Formula  Space group  System  Method  Remark  Result
PdCd  P4/mmm  r2SCAN lattice parameters and atomic positions  r²SCAN with spin–orbit coupling + Boltzmann transport with a constant mean free path  the same calculation in r2SCAN missed its lab check; the mean Hall coefficient's sign depends on the scattering that is assumed  ordinary low-field Hall coefficient R$_{H}$ for B ∥ a at 295 K (negative for electrons) -0.393 ×10⁻¹⁰ m³/C; ordinary part of the weak-field Hall coefficient at 295 K for H//c (R$_{H}$ < 0 if electron-like) 0.816 ×10⁻¹⁰ m³/C; direction-averaged ordinary low-field Hall coefficient R$_{H}$ at 295 K (negative for electrons) 0.010 ×10⁻¹⁰ m³/C
gaseous Al(nBu)Cl2  -  name: butyldichloroaluminium  ωB97M-V//ωB97X-D3(BJ)  -  vertical ionization energy 10.20 eV; adiabatic ionization energy 9.17 eV
amorphous HfO$_{2}$ surface at a coverage of 6.7 OH per nm²  -  surface Hf atom (bonded to 6 O, and to I of the adsorbate; 3.1 Å below the adsorbate-free surface's top heavy atom) beside intact adsorbed HfI4, at a coverage of 0.84/nm²  PBEsol ΔSCF on r²SCAN+rVV10 geometries  its lab check passed, but had no case like this; one small patch, and a learned potential made the glass; its calibration, in a metal, may not carry over; less sure for a transition metal in a compound  Hf 4f7/2 XPS peak position on a binding-energy scale zeroed at the adsorbate-free surface's vacuum level and calibrated with one measured line 20.53 eV
OSG network (SiCOH) of composition Si$_{27}$C$_{18}$O$_{45}$H$_{54}$ with 1.5 silicon atoms per CH3 group  -  reaction Si-O + H2 → Si-H + H-O of one molecule with one Si-O bond, single site chosen for low product energy, bond length: 1.63 Å, attacked Si coordination: 3 O + 1 C, leaving O coordination: 2 Si, bond angle at that O: 140°  PBE0-D3(BJ) on r²SCAN+rVV10 geometries  the glass is a bond-switching model  computed zone-centre energy gap of the cell prior to the molecule's arrival 7.88 eV; computed E$_{g}$ (supercell, Γ, pre-reaction complex) 7.97 eV; computed zone-centre energy gap of the cell at the reaction's saddle point 6.86 eV; computed E$_{g}$ (supercell, Γ, product state) 7.96 eV